{"compound": "As4 Ba1 Fe8", "space_group": "I4/m, No. 87", "method": "r²SCAN", "barium 5p occupation number per atom": 6.0, "occupied Ba 5p band center relative to the Fermi level [eV]": -13.98, "iron 3d occupation number per atom": 6.7, "occupied Fe 3d band center relative to the Fermi level [eV]": -2.88, "arsenic 4s occupation number per atom": 1.7, "occupied As 4s band center relative to the Fermi level [eV]": -11.94}
{"compound": "Mn1 Pd1 Rh1 S4", "space_group": "Imma, No. 74", "method": "r²SCAN", "sulfur 3p occupation number per atom": 4.5, "occupied S 3p band center relative to the Fermi level [eV]": -4.12}
{"compound": "Co2 Mg2 Pd1 Sc5", "space_group": "P4/mbm, No. 127", "method": "r²SCAN", "scandium 3d occupation number per atom": 2.0, "occupied Sc 3d band center relative to the Fermi level [eV]": -1.53, "cobalt 3d occupation number per atom": 8.0, "occupied Co 3d band center relative to the Fermi level [eV]": -1.70, "palladium 4d occupation number per atom": 9.3, "occupied Pd 4d band center relative to the Fermi level [eV]": -3.55}
{"compound": "Pt2IrTe6", "space_group": "P-31m", "method": "r²SCAN+rVV10", "tellurium 5p occupation number per atom": 4.1, "occupied Te 5p band center relative to the Fermi level [eV]": -3.68}
{"compound": "C10H8O5", "space_group": "P-1, No. 2", "method": "r²SCAN+rVV10", "carbon 2p occupation number per atom": 2.6, "VBM-referenced center of mass of the occupied C 2p partial DOS [eV]": -4.64, "hydrogen 1s occupation number per atom": 0.5, "VBM-referenced center of mass of the occupied H 1s partial DOS [eV]": -6.76, "oxygen 2p occupation number per atom": 4.8, "VBM-referenced center of mass of the occupied O 2p partial DOS [eV]": -4.08}
{"compound": "Ho1 I6 In2 K1", "space_group": "R3, No. 146", "method": "r²SCAN+rVV10", "potassium 3p occupation number per atom": 6.0, "VBM-referenced center of mass of the occupied K 3p partial DOS [eV]": -13.59, "holmium 5d occupation number per atom": 1.8, "indium 5s occupation number per atom": 2.0, "VBM-referenced center of mass of the occupied In 5s partial DOS [eV]": -2.69, "indium 5p occupation number per atom": 0.9}
{"compound": "C13HF9N2", "space_group": "P-1, No. 2", "method": "r²SCAN+rVV10", "fluorine 2p occupation number per atom": 5.2, "VBM-referenced center of mass of the occupied F 2p partial DOS [eV]": -6.40}
{"compound": "Fe1 Mn4 Ni15", "space_group": "P4/mmm, No. 123", "method": "r²SCAN", "manganese 3d occupation number per atom": 5.7, "occupied Mn 3d band center relative to the Fermi level [eV]": -2.53, "iron 3d occupation number per atom": 6.6, "occupied Fe 3d band center relative to the Fermi level [eV]": -3.63, "nickel 3d occupation number per atom": 8.8, "occupied Ni 3d band center relative to the Fermi level [eV]": -2.18}
{"compound": "Al1 S1 Y3", "space_group": "Pnma, No. 62", "method": "r²SCAN+rVV10", "yttrium 4d occupation number per atom": 2.1, "occupied Y 4d band center relative to the Fermi level [eV]": -1.98, "aluminum 3p occupation number per atom": 2.5, "occupied Al 3p band center relative to the Fermi level [eV]": -1.43, "sulfur 3p occupation number per atom": 4.5, "occupied S 3p band center relative to the Fermi level [eV]": -5.18}
{"compound": "BaMg2Ge2", "space_group": "P4/nmm", "method": "r²SCAN", "barium 5p occupation number per atom": 6.0, "occupied Ba 5p band center relative to the Fermi level [eV]": -13.49, "germanium 4s occupation number per atom": 1.7, "occupied Ge 4s band center relative to the Fermi level [eV]": -7.96, "germanium 4p occupation number per atom": 4.0, "occupied Ge 4p band center relative to the Fermi level [eV]": -1.77}
{"compound": "Au3 Ba2 Bi4 Cu1", "space_group": "P-4m2, No. 115", "method": "r²SCAN+rVV10", "barium 5p occupation number per atom": 6.0, "occupied Ba 5p band center relative to the Fermi level [eV]": -14.07, "copper 3d occupation number per atom": 9.8, "occupied Cu 3d band center relative to the Fermi level [eV]": -2.68, "gold 5d occupation number per atom": 9.7, "occupied Au 5d band center relative to the Fermi level [eV]": -4.80}
{"compound": "Ag3TiS4", "space_group": "I-42m", "method": "r²SCAN", "silver 4d occupation number per atom": 9.7, "occupied Ag 4d band center relative to the Fermi level [eV]": -3.32, "titanium 3d occupation number per atom": 2.6, "occupied Ti 3d band center relative to the Fermi level [eV]": -2.24, "sulfur 3p occupation number per atom": 4.8, "occupied S 3p band center relative to the Fermi level [eV]": -2.74}
{"compound": "Cu1 Ge4 La2 Pd1", "space_group": "Amm2, No. 38", "method": "r²SCAN", "lanthanum 5d occupation number per atom": 2.1, "occupied La 5d band center relative to the Fermi level [eV]": -2.58, "lanthanum 4f occupation number per atom": 0.2, "occupied La 4f band center relative to the Fermi level [eV]": -1.73, "palladium 4d occupation number per atom": 9.2, "occupied Pd 4d band center relative to the Fermi level [eV]": -3.94}
{"compound": "Ba1 P14 Zn1", "space_group": "Pnma, No. 62", "method": "r²SCAN", "barium 5p occupation number per atom": 6.0, "VBM-referenced center of mass of the occupied Ba 5p partial DOS [eV]": -12.93, "zinc 3d occupation number per atom": 10, "VBM-referenced center of mass of the occupied Zn 3d partial DOS [eV]": -6.80, "phosphorus 3p occupation number per atom": 3.5, "VBM-referenced center of mass of the occupied P 3p partial DOS [eV]": -3.91}
{"compound": "Rh8 Sn1 Y3", "space_group": "R3m, No. 160", "method": "r²SCAN", "yttrium 4d occupation number per atom": 2.1, "occupied Y 4d band center relative to the Fermi level [eV]": -2.47, "rhodium 4d occupation number per atom": 8.3, "occupied Rh 4d band center relative to the Fermi level [eV]": -2.46, "tin 5s occupation number per atom": 1.4, "occupied Sn 5s band center relative to the Fermi level [eV]": -7.59}
{"compound": "In3 Pd2 Pt1 Zr3", "space_group": "P-62m, No. 189", "method": "r²SCAN", "zirconium 4d occupation number per atom": 2.9, "occupied Zr 4d band center relative to the Fermi level [eV]": -2.31, "palladium 4d occupation number per atom": 9.2, "occupied Pd 4d band center relative to the Fermi level [eV]": -3.83, "platinum 5d occupation number per atom": 8.9, "occupied Pt 5d band center relative to the Fermi level [eV]": -3.94}
{"compound": "Ba4Zn3Ga", "space_group": "Pmm2", "method": "r²SCAN", "gallium 4p occupation number per atom": 3.6, "occupied Ga 4p band center relative to the Fermi level [eV]": -1.44}
{"compound": "Mg2NiIr", "space_group": "P4/mmm", "method": "r²SCAN", "nickel 3d occupation number per atom": 9.1, "occupied Ni 3d band center relative to the Fermi level [eV]": -1.37, "iridium 5d occupation number per atom": 8.7, "occupied Ir 5d band center relative to the Fermi level [eV]": -2.15}
{"compound": "Ga1 Mn1 Pd1 Ru1", "space_group": "F-43m, No. 216", "method": "r²SCAN", "manganese 3d occupation number per atom": 5.5, "occupied Mn 3d band center relative to the Fermi level [eV]": -2.95, "ruthenium 4d occupation number per atom": 7.6, "occupied Ru 4d band center relative to the Fermi level [eV]": -2.16, "palladium 4d occupation number per atom": 9.3, "occupied Pd 4d band center relative to the Fermi level [eV]": -3.84}
{"compound": "Br3 Ca2 Cl4 Rb3", "space_group": "Immm, No. 71", "method": "r²SCAN+rVV10", "rubidium 4p occupation number per atom": 6.0, "VBM-referenced center of mass of the occupied Rb 4p partial DOS [eV]": -9.12, "bromine 4p occupation number per atom": 5.8, "VBM-referenced center of mass of the occupied Br 4p partial DOS [eV]": -1.08, "chlorine 3p occupation number per atom": 5.8, "VBM-referenced center of mass of the occupied Cl 3p partial DOS [eV]": -1.20}
{"compound": "(UO2)2(C2O4)(OH)2·2H2O", "space_group": "P-1, No. 2", "method": "r²SCAN+rVV10", "carbon 2p occupation number per atom": 1.8, "VBM-referenced center of mass of the occupied C 2p partial DOS [eV]": -6.23, "oxygen 2p occupation number per atom": 4.6, "VBM-referenced center of mass of the occupied O 2p partial DOS [eV]": -2.88}
{"compound": "Ba1 Bi2 F12", "space_group": "P-1, No. 2", "method": "r²SCAN+rVV10", "fluorine 2p occupation number per atom": 5.6, "VBM-referenced center of mass of the occupied F 2p partial DOS [eV]": -1.16}
{"compound": "Ba2 In4 Ir1 Pd1", "space_group": "Amm2, No. 38", "method": "r²SCAN", "barium 5p occupation number per atom": 5.9, "occupied Ba 5p band center relative to the Fermi level [eV]": -13.80, "iridium 5d occupation number per atom": 8.3, "occupied Ir 5d band center relative to the Fermi level [eV]": -2.08, "palladium 4d occupation number per atom": 9.4, "occupied Pd 4d band center relative to the Fermi level [eV]": -3.10}
{"compound": "TlPbTiBr6", "space_group": "P1", "method": "r²SCAN+U+rVV10", "titanium 3d occupation number per atom": 2.4, "VBM-referenced center of mass of the occupied Ti 3d partial DOS [eV]": -2.09, "bromine 4p occupation number per atom": 5.4, "VBM-referenced center of mass of the occupied Br 4p partial DOS [eV]": -2.48}